DFT results

[r²SCAN] francium lutetium silver iodide Fr2LuAgI6 (No. 225): harmonic mean of the directional hole effective masses = 0.560 mₑ, highest Gamma-point phonon wavenumber of the calculated cell = 135.3 cm^-1
[GLLB-SC] barium strontium antimonide BaSr2Sb2 (No. 164): harmonic mean of the directional hole effective masses = 0.348 mₑ
[r²SCAN] lanthanum yttrium selenide La3YSe6 (No. 156): harmonic mean of the directional hole effective masses = 0.409 mₑ
[HLE17] Cs4H4S2SeTe (No. 8) (remark: doubtful): harmonic mean of the directional hole effective masses = 1.594 mₑ
[r²SCAN+D3(BJ)-ATM] tin bismuth telluride SnBiTe3 (No. 148): harmonic mean of the directional hole effective masses = 0.474 mₑ
[TASK] HgI3SbZn2 (No. 6): harmonic mean of the directional hole effective masses = 0.263 mₑ
[r²SCAN+D3(BJ)] strontium lanthanum selenide SrLa2Se4 (No. 227): harmonic mean of the directional hole effective masses = 1.070 mₑ
[BEEF-vdW] nickel scandium sulfide NiSc2S4 (No. 12) (remark: not the ground state): harmonic mean of the directional hole effective masses = 1.004 mₑ, maximum local spin moment = 1.275 μB